Computed values

Compound & Symmetry & Functional & Remark & Excess enthalpy over a mechanical mixture of I4/m Ba2CaReS6 and I4/m Sr2CaReS6 [meV atom⁻¹] \\
\hline
BaSrCaReS6 & I-4 & r2SCAN & doubtful: it includes the strain energy of another functional's geometry & -1.396 \\